compound  space group  system  method  result
Al2Sc5N7  R-3m, #166  +1.5% biaxial strain parallel to (0001)  DFT (PBEsol)  strain energy 7.449 meV per atom; mean in-plane normal stress in the tension-positive convention 7.507 GPa
LaCaNaBr6  P3, #143  (11-20) in-plane biaxial strain of -2.25%, no out-of-plane cell relaxation  DFT (PBEsol)  strain energy 7.363 meV per atom; mean in-plane normal stress in the tension-positive convention -2.046 GPa
TlKSeS  Ima2, #46  uniaxial [010] strain of +2.25%  DFT (PBEsol)  strain energy 1.418 meV per atom; uniaxial stress (tension positive) 0.723 GPa
GaSb  -  -2% biaxial strain parallel to (001)  PET-OMat-S (machine-learned potential)  strain energy 6.220 meV per atom; mean in-plane normal stress in the tension-positive convention -1.642 GPa
MoN  P63/mmc, #194  -1.2% biaxial strain parallel to (11-20)  SevenNet-0 (machine-learned potential)  strain energy 4.839 meV per atom; mean in-plane normal stress in the tension-positive convention -6.322 GPa
Ge2Si  I41/amd, #141  +1% biaxial strain parallel to (110)  DFT (r2SCAN)  strain energy 1.909 meV per atom; mean in-plane normal stress in the tension-positive convention 1.524 GPa
wolframite-type GaTaO4  P2/c  +1% uniaxial strain along [100]  DFT (PBEsol)  strain energy 0.624 meV per atom; uniaxial stress (tension positive) 1.902 GPa
wurtzite GaN  P63mc  +1% biaxial strain in the (11-20) plane  GFN1-xTB (tight binding)  strain energy 1.592 meV per atom; mean in-plane normal stress in the tension-positive convention 1.941 GPa
Ca2In3GaTe8  Pm  +1.2% biaxial strain in the (010) plane  DFT (r2SCAN)  strain energy 1.926 meV per atom; mean in-plane normal stress in the tension-positive convention 0.741 GPa
hexagonal diamond Si  P63/mmc  -0.75% biaxial strain in the (0001) plane  SCC-DFTB (tight binding)  strain energy 1.626 meV per atom; mean in-plane normal stress in the tension-positive convention -1.724 GPa
PH4Br  P4/nmm, #129  applied [100]–[001] shear of +1.5%  MACE-MPA-0+D3(BJ) (machine-learned potential)  strain energy 0.176 meV per atom; shearing stress 0.282 GPa
GaCl  Cmcm, #63  [001] axis strained by +1.6%, remaining dimensions unchanged  rVV10  strain energy 1.269 meV per atom; uniaxial stress (tension positive) 0.929 GPa
Ga3PAs2  P3m1, #156  uniaxial [0001] strain of +1%  MACE-MPA-0+D3(BJ) (machine-learned potential)  strain energy 0.862 meV per atom; uniaxial stress (tension positive) 1.259 GPa
MgB2GeO6  R-3  +4.5% biaxial strain in the (11-20) plane, other dimensions held  DFT (r2SCAN)  strain energy 37.74 meV per atom; mean in-plane normal stress in the tension-positive convention 13.68 GPa
SrO2  Immm, #71  uniaxial [100] strain of -1%  DFT (PBEsol)  strain energy 0.415 meV per atom; uniaxial stress (tension positive) -0.814 GPa
delafossite AlCuO2  R-3m, #166  uniaxial [0001] strain of +2%  AM05  strain energy 6.068 meV per atom; uniaxial stress (tension positive) 10.09 GPa
ZnCdTe2  R3m, #160  applied [1-100]–[0001] shear of +4.5%  PBEsol+D3(BJ)  strain energy 2.844 meV per atom; shearing stress 0.674 GPa
Pb2PtCaO6  Cmmm, #65  uniaxial [100] strain of +4.5%  MS-B86bl  strain energy 13.37 meV per atom; uniaxial stress (tension positive) 6.699 GPa
Al4N3P  Cm, #8  applied [010]–[100] shear of +2.25%  DFT (PBEsol)  strain energy 1.646 meV per atom; shearing stress 1.859 GPa
SnPtZr  F-43m, #216  [001] axis strained by +3%, remaining dimensions unchanged  PET-OMAD-S (machine-learned potential)  strain energy 11.65 meV per atom; uniaxial stress (tension positive) 5.722 GPa
CoTa2  I4/mcm, #140  -2% biaxial strain parallel to (001)  EAM (force field)  strain energy 9.512 meV per atom; mean in-plane normal stress in the tension-positive convention -4.779 GPa
chalcopyrite InCuS2  -  -3% biaxial strain parallel to (100)  WC  strain energy 9.277 meV per atom; mean in-plane normal stress in the tension-positive convention -2.337 GPa
rock-salt MgSe  Fm-3m, #225  [111] axis strained by -4.5%, remaining dimensions unchanged  DFT (PBEsol)  strain energy 16.71 meV per atom; uniaxial stress (tension positive) -5.960 GPa
TlAsF6  R-3  +1.5% biaxial strain in the (11-20) plane  BEEF-vdW  strain energy 0.096 meV per atom; mean in-plane normal stress in the tension-positive convention 0.398 GPa